DFT results

## h-BN, C_N–Vac_B pair, at the measured lattice, charge -1, spin 1/2, about C1 symmetry, nucleus: B with 2 N at 1.44 to 1.55 Å and 1 C at 1.69 Å, 1.69 Å from the atom with the most spin
DFT-HSE06 results
remark: a lower, rearranged state exists
¹¹B quadrupolar coupling constant CQ: 3.42 MHz
EFG asymmetry parameter η: 0.25
spin-up minus spin-down electron count in the atom's Voronoi cell: 0.047 electrons
l = 0 projected spin population in the atom's PAW sphere: -0.004 electrons
integrated p spin density inside the atomic PAW sphere: 0.008 electrons